DFT results

crystal & symmetry & system & theory & mean electron mass [m_e] \\
\hline
SrH₂S₂ & No. 164 & ultrathin sheet, 1 layer thick & rVV10 & 0.48 \\
SbAsTe3 & Pnma & - & PBEsol+D3 & 0.19 \\